{"formula": "TaNb2AsO10", "sg": "No. 81", "case": "on the lattice of TaNb2VO10", "xc": "DFT (PBEsol)", "remark": "doubtful", "m_e* [m_0]": 0.55}
{"formula": "α-TeO2", "sg": "P41212", "case": "-3.6% uniaxial strain along [110], other dimensions held", "xc": "r2SCAN meta-GGA", "m_e* [m_0]": 0.80}
{"formula": "K2Se3", "sg": "Cmc21", "case": "-1% biaxial strain in the (010) plane", "xc": "DFT (PBE)", "m_e* [m_0]": 0.54}
{"formula": "ZnSiO3", "sg": "Ibam", "case": "+2.4% uniaxial strain along [001]", "xc": "DFT (PBE)", "m_e* [m_0]": 0.45}